First-principles data

Compound & Space group & Case & Functional & Remark & Result & experiment \\
\hline
hcp Re & P63/mmc & +1.2% biaxial strain in the (0001) plane & AM05 & doubtful & mean Fermi speed 4.767 10⁵ m/s & - \\
hcp hafnium & - & - & vdW-DF-cx & doubtful & mean Fermi speed 3.593 10⁵ m/s & - \\
Ni3Si & Pm-3m & -0.8% uniaxial strain along [111] & PBE & - & mean Fermi speed 1.622 10⁵ m/s; strain energy per atom 0.714 meV atom⁻¹; uniaxial stress σ (positive in tension) -2.643 GPa & - \\
D022 vanadium trialuminide & - & at 12 GPa & LDA & - & mean Fermi speed 2.268 10⁵ m/s & - \\
PdCu & Pm$\bar{3}$m, #221 & on the lattice of BePd & optB86b-vdW & - & mean Fermi speed 4.037 10⁵ m/s; free-carrier plasma energy averaged over all directions 6.828 eV; direction-averaged resistivity scaling figure of merit (ρ$_{0λ}$) 7.455 10⁻¹⁶ Ω m² & - \\
α-tantalum hemicarbide & - & -2.4% biaxial strain in the (0001) plane & PBEsol & doubtful & mean Fermi speed 3.961 10⁵ m/s & - \\
Pb$_{3}$Ca & Pm$\bar{3}$m, #221 & on the lattice of LaPb3 & PBE+D3(BJ) & doubtful & mean Fermi speed 5.320 10⁵ m/s & - \\
ruthenium monosilicide & P6$_{3}$/mmc, #194 & - & r2SCAN & doubtful & mean Fermi speed 2.436 10⁵ m/s & - \\
Al$_{3}$Ag & R$\bar{3}$m, #166 & on the lattice of NiAl3 & LDA & doubtful & mean Fermi speed 9.449 10⁵ m/s & - \\
hexagonal close-packed yttrium & - & - & PBE & doubtful & mean Fermi speed 2.614 10⁵ m/s & - \\
hexagonal close-packed zinc & - & at 8 GPa & PBE & doubtful & mean Fermi speed 14.28 10⁵ m/s & - \\
Ag & Fm-3m & +1.5% biaxial strain in the (001) plane, other dimensions held & r2SCAN & - & mean Fermi speed 14.54 10⁵ m/s; free-carrier plasma energy averaged over all directions 9.215 eV; basal-plane Drude plasma energy ħω_p 9.213 eV; ħω_p,c 9.218 eV; direction-averaged resistivity scaling figure of merit (ρ$_{0λ}$) 8.645 10⁻¹⁶ Ω m²; basal-plane ρλ 8.644 10⁻¹⁶ Ω m² & unstrained Ag (Fm-3m): plasma energy = 9.1 eV (Drude model parameter), plasma energy = 9.17 eV (Drude fit to measured dielectric function), plasma energy = 9.2 eV (optical constants) \\
InLi & Pm$\bar{3}$m, #221 & - & r2SCAN & doubtful & mean Fermi speed 12.95 10⁵ m/s & - \\
AuCu3-type Pd$_{3}$La & - & -1.2% biaxial strain in the (001) plane & PBEsol & - & mean Fermi speed 7.262 10⁵ m/s; free-carrier plasma energy averaged over all directions 4.591 eV; basal-plane Drude plasma energy ħω_p 4.570 eV; ħω_p,c 4.632 eV; direction-averaged resistivity scaling figure of merit (ρ$_{0λ}$) 18.66 10⁻¹⁶ Ω m²; basal-plane ρλ 18.84 10⁻¹⁶ Ω m² & - \\
L12 Pt$_{3}$Sc & Pm$\bar{3}$m, #221 & - & WC & doubtful & mean Fermi speed 3.966 10⁵ m/s & - \\
LuPd3 & Pm-3m & - & r2SCAN & - & mean Fermi speed 4.688 10⁵ m/s; free-carrier plasma energy averaged over all directions 4.973 eV; direction-averaged resistivity scaling figure of merit (ρ$_{0λ}$) 12.97 10⁻¹⁶ Ω m² & - \\
hcp magnesium metal & - & - & LDA & doubtful & mean Fermi speed 9.388 10⁵ m/s & - \\
B2 ZrRu & Pm-3m & +3% biaxial strain in the (001) plane, other dimensions held & PBE & doubtful & mean Fermi speed 5.256 10⁵ m/s & - \\
AlCuTi$_{2}$ & P4/mmm, #123 & - & r2SCAN & doubtful & mean Fermi speed 2.476 10⁵ m/s & - \\
TaSbS$_{2}$ & P$\bar{6}$m2, #187 & - & revPBE & doubtful & mean Fermi speed 7.509 10⁵ m/s & - \\
NbSiC$_{2}$ & P3m1, #156 & - & r2SCAN & - & mean Fermi speed 2.975 10⁵ m/s; Voigt–Reuss–Hill shear modulus 95.51 GPa; Hill Young's modulus E$_{H}$ 247.0 GPa; C$_{11}$ 358.2 GPa; C$_{12}$ 120.8 GPa; C$_{13}$ 114.2 GPa & - \\
alpha-titanium & P6$_{3}$/mmc, #194 & at 3 GPa & RPBE & doubtful & mean Fermi speed 2.584 10⁵ m/s & - \\
CsCl-type cobalt aluminide & - & -1% uniaxial strain along [001] & PBEsol & doubtful & mean Fermi speed 2.940 10⁵ m/s & - \\
Heusler GaFe$_{2}$V & - & - & LDA & - & mean Fermi speed 2.379 10⁵ m/s & - \\